Computed values

Task: estimate the band alignment (HSE06, as a correction to r²SCAN+rVV10) result for the (001) surface of SrAu2SnSe4 (space group I222) (remark: the crystal distorts in a learned potential).
Answer: limiting barrier from CdTe by HSE06 -0.39 eV, barrier for holes from CdTe by HSE06 at the most stable face 0.07 eV and barrier for electrons from CdTe by HSE06 at the most stable face -0.39 eV